Calculated properties

Within r2SCAN, the (10-12) facet of tantalum hemicarbide (Ta2C) (space group No. 164) is found to have a surface energy of 3.07 J/m2.

The (0001) surface of Nb2CSe2 (space group R-3m) was studied in r2SCAN, where its surface energy equals 0.05 J/m2.

Within r2SCAN, the (0001) facet of IrRu3Y2 (space group No. 166) is found to have a surface energy of 2.01 J/m2.

Within r2SCAN+rVV10, the (100) facet of CdCu2SiS4 (space group No. 62) is found to have a surface energy of 0.36 J/m2.

The (041) facet of PtCo (space group No. 63) was studied in r2SCAN, where its surface energy equals 1.92 J/m2.

Within r2SCAN, the (010) facet of TaTiAgO5 (space group No. 12) is found to have a surface energy of 0.70 J/m2.

The (11-1) facet of OsSiTe (space group No. 14) was studied in r2SCAN, where its surface energy equals 1.25 J/m2.

Within r2SCAN, the (110) facet of Sc5PtBi5PbSr12O36 (space group No. 1) (remark: may be polar) is found to have a surface energy of 1.19 J/m2.

Within r2SCAN, the (001) facet of Ta4Mg5O15 (space group No. 1) is found to have a surface energy of 1.01 J/m2.

Within r2SCAN, the (10-11) facet of Cd8MgTeS8 (space group No. 162) is found to have a surface energy of 0.44 J/m2.

Within r2SCAN, the (101) facet of AlRu2Fe2Ti2SiH (space group No. 47) is found to have a surface energy of 1.98 J/m2.

Within r2SCAN, the (111) surface of Sm4IrTl (space group F-43m) is found to have a surface energy of 0.99 J/m2.